Calculated properties

Compound; Symmetry; System; Functional; Result
chalcopyrite zinc germanium diphosphide; No. 122; Sb_Ge; the study of a defect (r²SCAN, along one configuration coordinate); "full width at half-maximum (FWHM) of the defect-related PL band at 300 K 0.32 eV; Huang-Rhys factor of the defect 10.5"
cubic ordered Mg₀.₂₅Cd₀.₇₅Te; No. 215; As_Te; the study of a defect (r²SCAN+rVV10, along one configuration coordinate); "full width at half-maximum (FWHM) of the defect-related PL band at 300 K 0.32 eV; Huang-Rhys factor of the defect 16.2"
brownmillerite Sr₂In₂O₅; No. 46; Pd_In; the study of a defect (r²SCAN, along one configuration coordinate); "full width at half-maximum (FWHM) of the defect-related PL band at 300 K 0.57 eV; Huang-Rhys factor of the defect 19.2"
orthorhombic Ag₂GeS₃; No. 36; Mn_Ge; the study of a defect (r²SCAN, along one configuration coordinate); full width at half-maximum (FWHM) of the defect-related PL band at 300 K 0.18 eV
monoclinic ZnH₂C₄O₄; No. 15; vanadium-for-C substitution; the study of a defect (r²SCAN, along one configuration coordinate); "full width at half-maximum (FWHM) of the defect-related PL band at 300 K 0.57 eV; Huang-Rhys factor of the defect 8.2"
cinnabar (HgS); P3221; Bi on S's site; the study of a defect (r²SCAN+rVV10, along one configuration coordinate); "full width at half-maximum (FWHM) of the defect-related PL band at 300 K 0.34 eV; Huang-Rhys factor of the defect 22.7"
X2-yttrium monosilicate; No. 15; B_Si; the study of a defect (r²SCAN, along one configuration coordinate); "full width at half-maximum (FWHM) of the defect-related PL band at 300 K 0.82 eV; Huang-Rhys factor of the defect 19.3"
rhombohedral MgB₉N; No. 166; P_N; the study of a defect (r²SCAN, along one configuration coordinate); "full width at half-maximum (FWHM) of the defect-related PL band at 300 K 0.45 eV; Huang-Rhys factor of the defect 8.7"
InS; Pnnm; Co on In's site; the study of a defect (r²SCAN, along one configuration coordinate); "full width at half-maximum (FWHM) of the defect-related PL band at 300 K 0.31 eV; Huang-Rhys factor of the defect 11.8"
monoclinic PZT 60/40; No. 8; Fe_Ti; the study of a defect (r²SCAN, along one configuration coordinate); "full width at half-maximum (FWHM) of the defect-related PL band at 300 K 0.57 eV; Huang-Rhys factor of the defect 11.5"
monoclinic Cu₂Al₂Se₃S; No. 5; Ge_S; the study of a defect (r²SCAN, along one configuration coordinate); "full width at half-maximum (FWHM) of the defect-related PL band at 300 K 0.25 eV; Huang-Rhys factor of the defect 5.9"
tetragonal BiCoC₃O₃; No. 141; Pd_Co; the study of a defect (r²SCAN+rVV10, along one configuration coordinate); "full width at half-maximum (FWHM) of the defect-related PL band at 300 K 0.36 eV; Huang-Rhys factor of the defect 5.4"
aluminium nitride; -; Mn_Al; the study of a defect (r²SCAN, along one configuration coordinate); "full width at half-maximum (FWHM) of the defect-related PL band at 300 K 0.63 eV; Huang-Rhys factor of the defect 9.1"
triclinic Al₁₇O₂₁N₃; No. 1; Mn_Al; the study of a defect (r²SCAN, along one configuration coordinate); "full width at half-maximum (FWHM) of the defect-related PL band at 300 K 0.84 eV; Huang-Rhys factor of the defect 15.3"
rhombohedral Li₈TaNb₇O₂₄; No. 146; Sn_Nb; the study of a defect (r²SCAN, along one configuration coordinate); "full width at half-maximum (FWHM) of the defect-related PL band at 300 K 0.71 eV; Huang-Rhys factor of the defect 24.0"
triclinic As₁₆S₁₇; No. 1; vanadium-for-As substitution; the study of a defect (r²SCAN+rVV10, along one configuration coordinate); "full width at half-maximum (FWHM) of the defect-related PL band at 300 K 0.39 eV; Huang-Rhys factor of the defect 32.3"
monoclinic Ag₂Ga₂Se₃S; No. 5; N_Se; the study of a defect (r²SCAN, along one configuration coordinate); full width at half-maximum (FWHM) of the defect-related PL band at 300 K 0.20 eV
monoclinic Cd₂Zn₂TeSe₃; No. 5; Au_Cd; the study of a defect (r²SCAN+rVV10, along one configuration coordinate); "full width at half-maximum (FWHM) of the defect-related PL band at 300 K 0.23 eV; Huang-Rhys factor of the defect 9.0"
WO3; Pbcm; Sn on W's site; the study of a defect (r²SCAN, along one configuration coordinate); "full width at half-maximum (FWHM) of the defect-related PL band at 300 K 0.69 eV; Huang-Rhys factor of the defect 21.3"
monoclinic Ag₂HgGeSeS₃; No. 8; Ni_Ag; the study of a defect (r²SCAN, along one configuration coordinate); "full width at half-maximum (FWHM) of the defect-related PL band at 300 K 0.24 eV; Huang-Rhys factor of the defect 9.1"
thortveitite-type zinc pyrovanadate; -; Ti_V; the study of a defect (r²SCAN, along one configuration coordinate); "full width at half-maximum (FWHM) of the defect-related PL band at 300 K 0.67 eV; Huang-Rhys factor of the defect 17.6"
monoclinic YAl₇N₈; No. 8; O_N; the study of a defect (r²SCAN, along one configuration coordinate); "full width at half-maximum (FWHM) of the defect-related PL band at 300 K 0.77 eV; Huang-Rhys factor of the defect 28.1"
monoclinic Bi₂(SeO₃)₂(SeO₄); No. 15; As_O; the study of a defect (r²SCAN, along one configuration coordinate); "full width at half-maximum (FWHM) of the defect-related PL band at 300 K 0.58 eV; Huang-Rhys factor of the defect 21.4"
tetragonal Mg₂SnGeP₄; No. 82; vanadium-for-Ge substitution; the study of a defect (r²SCAN, along one configuration coordinate); "full width at half-maximum (FWHM) of the defect-related PL band at 300 K 0.23 eV; Huang-Rhys factor of the defect 3.8"
orthorhombic SnPOF₇; No. 61; Ga_Sn; the study of a defect (r²SCAN+rVV10, along one configuration coordinate); "full width at half-maximum (FWHM) of the defect-related PL band at 300 K 1.01 eV; Huang-Rhys factor of the defect 52.9"
tetragonal ordered In₀.₅Al₀.₅P; No. 115; Ni_Al; the study of a defect (r²SCAN, along one configuration coordinate); "full width at half-maximum (FWHM) of the defect-related PL band at 300 K 0.28 eV; Huang-Rhys factor of the defect 7.3"
trigonal GaGeO₃; No. 162; Sb_Ge; the study of a defect (r²SCAN, along one configuration coordinate); "full width at half-maximum (FWHM) of the defect-related PL band at 300 K 0.74 eV; Huang-Rhys factor of the defect 22.3"
orthorhombic magnesium orthovanadate; No. 64; Ag_Mg; the study of a defect (r²SCAN, along one configuration coordinate); "full width at half-maximum (FWHM) of the defect-related PL band at 300 K 0.60 eV; Huang-Rhys factor of the defect 10.6"
rhombohedral Li₄TaNb₃O₁₂; No. 146; Mo_Nb; the study of a defect (r²SCAN, along one configuration coordinate); "full width at half-maximum (FWHM) of the defect-related PL band at 300 K 0.72 eV; Huang-Rhys factor of the defect 13.1"